DFT results

PET-OMAD-S (machine-learned potential) gives BeNi (Pm3̄m, #221) a polycrystalline shear modulus in the Voigt-Reuss-Hill approximation of 86.41 GPa, an aggregate Young's modulus Y (VRH) of 223.1 GPa, a C11 of 236.6 GPa, a C12 of 148.7 GPa, a C44 of 135.5 GPa and a polycrystalline Poisson's ratio ν (Hill average) of 0.291. In experiments on it, the Young's modulus is 186 GPa (B2).
GGA-PBEsol gives SiGe (Imm2) a polycrystalline shear modulus in the Voigt-Reuss-Hill approximation of 40.51 GPa, an aggregate Young's modulus Y (VRH) of 102.7 GPa, a polycrystalline Poisson's ratio ν (Hill average) of 0.268, an empirical-model Hv of 6.117 GPa, a longitudinal wave velocity of the polycrystalline aggregate of 5.860 km s⁻¹ and a v_t (polycrystal) of 3.300 km s⁻¹.
GGA-PBEsol predicts that rocksalt zinc oxide has a polycrystalline shear modulus in the Voigt-Reuss-Hill approximation of 69.46 GPa, an aggregate Young's modulus Y (VRH) of 185.5 GPa, a C11 of 257.4 GPa, a C12 of 153.1 GPa, a C44 of 84.20 GPa and a maximum zone-centre phonon frequency ω_max of the modelled cell of 454.6 cm^-1. As measured, ZnO (P63mc) has a shear modulus of 44.2 GPa. As measured, ZnO (wurtzite, P63mc) has a Young's modulus of 124 GPa.
PET-OMAD-S (machine-learned potential) predicts that alpha-Sn (Fd-3m) has a polycrystalline shear modulus in the Voigt-Reuss-Hill approximation of 18.46 GPa, an aggregate Young's modulus Y (VRH) of 48.27 GPa, a C11 of 57.79 GPa, a C12 of 33.83 GPa, a C44 of 24.67 GPa and a polycrystalline Poisson's ratio ν (Hill average) of 0.308. When it is measured, the C11 is 69 GPa (semiconducting form), the C12 is 29 GPa (diamond) and the C44 is 36.2 GPa (gray tin). When Sn (I41/amd) is measured, the shear modulus is 20 GPa and the Young's modulus is 55 GPa (polycrystal, rolled). When Sn (tetragonal, I41/amd) is measured, the Poisson's ratio is 0.33 (298 K).